rhombohedral GaCd2SbO6 [R3]
functional: r²SCAN
m*_DOS (electrons): 0.21 m_0
CB effective density of states at 300 K: 2.3e+18 cm^-3
energy offset of the second conduction band from the first: 3.27 eV
hole effective mass: 2.2 m_0
hole density-of-states effective mass: 3.5 m_0
valence band effective density of states N_v at 300 K: 1.7e+20 cm^-3